DFT results

When an isolated slab with 8 metal-atom layers built from bulk P21/c HfO2 in the (110) orientation (H2O adsorbed on both faces, 5 per 38 Å² on each) is calculated with one-shot HSE06 on r²SCAN+rVV10 orbitals and geometries (remark: not checked against measurements), the energy above the monoclinic bulk (space group P21/c), with H2O referenced to the free molecule at 0 K is -187.6 meV per cation.
We ran one-shot HSE06 on r²SCAN+rVV10 orbitals and geometries on an isolated slab with 6 metal-atom layers built from bulk P21/c Hf0.5Zr0.5O2 in the (001) orientation (alternating planes of hafnium and zirconium, uptake of 3 H2O per 27 Å² cell on each face) (remark: not checked against measurements) and found that its energy above the monoclinic bulk (space group P21/c), with H2O referenced to the free molecule at 0 K is -63.2 meV per cation and its parent-crystal ΔE vs. bulk monoclinic (P21/c) is 0.1 meV per cation.